DFT results

HSE06 (partly with r2SCAN force constants) + T-matrix and Boltzmann transport run on 3C-carborundum, Cl in an interstitial position (Cl_i), charge +1, no free-carrier scattering (remark: the same calculation in r2SCAN missed its lab check on dopants that give free carriers; the defect's scattering is probably a little low; may not be converged in the phonon mesh; from a small supercell, whose images affect the defect strongly) finished: critical defect density nc for a 10% loss of lattice thermal conductivity (LTC) at 300 K = 3.5e+18 cm^-3, critical defect density nc for a 50% loss of lattice thermal conductivity (LTC) at 300 K = 7.3e+19 cm^-3